Calculated properties

crystal	symmetry	system	method	remark	surface energy σ [J/m²]	observed
VMoH	Cm	(010) surface, 4.7 Å film	DFT (PBE)	-	2.6	-
(0 0 1) orthorhombic NiPd surface	Pmmn, orthorhombic	16.2 Å film	DFT (PBE)	-	1.6	-
(1 0 0) orthorhombic Si2CN4 surface	Aea2, orthorhombic	13.8 Å film	PET-OMat-S+D3(BJ) (machine-learned potential)	-	1.4	-
(1 0 0) D0a Ni3Ta surface	-	8.5 Å film	SevenNet-l3i5 (machine-learned potential)	-	1.6	-
(0 0 1) orthorhombic Bi2Ca surface	Cmcm, orthorhombic	11.3 Å film	PET-MAD-S 1.6 (machine-learned potential)	-	0.5	-
(1 1 0) cubic lanthanum oxide fluoride surface	F-43m, cubic	10.2 Å film	SevenNet-0+D3(BJ) (machine-learned potential)	-	0.9	-
L10 FePd	P4/mmm	(110) surface, 5.7 Å film	BLYP	doubtful: it includes the strain energy of another functional's geometry	1.3	-
(0 1 0) monoclinic Pt2CoRh surface	C2/m, monoclinic	8.1 Å film	DFT (PBEsol)	-	2.5	-
(11-20) trigonal ordered ZnSe0.5Te0.5 surface	P3m1, trigonal	6.2 Å film	PBEsol+U	doubtful: it includes the strain energy of another functional's geometry	0.3	-
(0 0 1) monoclinic SrLiSbS3 surface	P2_1/c, monoclinic	12.1 Å film	DFT (PBE)	-	0.3	-
(11-20) rhombohedral PbBaH6 surface	R-3m, rhombohedral	3.6 Å film	PBE+D3(BJ)	doubtful: it includes the strain energy of another functional's geometry	0.4	-
(11-20) rhombohedral ordered In0.5Ga0.5Bi surface	R-3m, rhombohedral	4.3 Å film	r2SCAN meta-GGA	doubtful: it includes the strain energy of another functional's geometry	0.3	-
Co4Pt2Ni	C2/m	(100) surface, 8.5 Å film	MACE-MPA-0 (machine-learned potential)	-	2.1	-
SiC	P63/mmc	(10-10) surface, 7.5 Å film	DFT (PBE)	-	2.9	SiC (phase not stated): mean surface energy = 2.8 J/m² (ceramic)
MoSi2-type Zr2Pd	I4/mmm	(100) surface, 5.0 Å film	MACE-MPA-0 (machine-learned potential)	doubtful: the cell's symmetry or starting geometry may have kept it from a lower structure	1.8	-
(1 0 0) orthorhombic ordered PtGe0.5Si0.5 surface	Pmn2_1, orthorhombic	7.3 Å film	DFT (PBEsol)	-	1.5	-
(0 0 1) rock-salt scandium(III) nitride surface	-	6.8 Å film	DFT (PBE)	-	1.2	-
(1 0 0) orthorhombic silver orthothiophosphate surface	Pmn2_1, orthorhombic	11.3 Å film	r2SCAN meta-GGA	-	0.3	-
(1 1 1) cubic nickel disilicide surface	Fm-3m, cubic	9.3 Å film	SevenNet-l3i5 (machine-learned potential)	-	1.0	-
Te2GeO6	P21/c	(010) surface, 13.8 Å film	PW91	doubtful: it includes the strain energy of another functional's geometry	0.8	-
low quartz (silicon(IV) oxide)	-	(0001) slab, 7.3 Å film	PW91	doubtful: it includes the strain energy of another functional's geometry	2.3	SiO2 (quartz, P3121): mean surface energy = 0.78 J/m² (powder)
(0 0 1) pyrite-type gold diantimonide surface	-	13.6 Å film	PET-MAD-S 1.6 (machine-learned potential)	-	0.4	-
(1 0 0) orthorhombic NiHfSi2 surface	Pmn2_1, orthorhombic	5.7 Å film	DFT (PBE)	doubtful: it includes the strain energy of another functional's geometry	1.4	-
SiGeO4	P21	(100) surface, 13.0 Å film	r2SCAN meta-GGA	-	1.5	-
(0001) beta-trisilicon tetranitride surface	P6_3/m, hexagonal	5.8 Å film	DFT-LDA	doubtful: it includes the strain energy of another functional's geometry	3.0	Si3N4 (phase not stated): mean surface energy = 1.8 J/m² (clean powder surface)
(11-20) trigonal InBPAs surface	P3m1, trigonal	7.4 Å film	PBEsol+D3(BJ)	doubtful: it includes the strain energy of another functional's geometry	0.6	-
(0 0 1) cubic NaSi2 surface	P4_132, cubic	8.0 Å film	DFT (PBE)	doubtful: it includes the strain energy of another functional's geometry	0.5	-
(0 0 1) C49 titanium disilicide surface	-	8.9 Å film	r2SCAN+rVV10	doubtful: it includes the strain energy of another functional's geometry	1.9	-
(10-10) trigonal Sn2AuPd surface	P-3m1, trigonal	3.7 Å film	PET-OMAD-S (machine-learned potential)	-	0.8	-
(1 0 1) tetragonal Ta2Be surface	I4/mcm, tetragonal	5.6 Å film	MACE-MPA-0 (machine-learned potential)	-	2.5	-
(0 1 0) monoclinic Al6MoTi surface	C2/m, monoclinic	5.7 Å film	DFT-LDA	doubtful: it includes the strain energy of another functional's geometry	2.1	-
(1 1 0) tetragonal NiCoFe2 surface	P4/mmm, tetragonal	8.1 Å film	DFT-LDA	doubtful: it includes the strain energy of another functional's geometry	2.4	-